Task: estimate the r2SCAN+U result for sigma-nickel pyrophosphate (P21/c, #14).
Answer: spin-spiral stabilization energy relative to the most stable collinear configuration 0.0 meV per magnetic atom, spin-spiral rotation angle per unit length 0 ° per nm and departure from collinearity between the closest mutually rotated neighbouring moments in the spiral 0.00 deg